Simulation summary

We ran HSE06 on orthorhombic CaFeOS (space group Cmc2₁) and found that its largest spin moment on one atom is 3.465 μB.

We ran r2SCAN0 on CuCoP2O7 (space group C2) and found that its largest spin moment on one atom is 2.782 μB.

We ran HISS on C4H12Br4CuN2 (space group C2/c) (at 9 GPa) and found that its largest spin moment on one atom is 0.567 μB.

We ran MGGAC on trigonal Pr₂O₂S (space group P3̄m1) (+1% biaxial strain in the (11-20) plane) and found that its largest spin moment on one atom is 1.855 μB.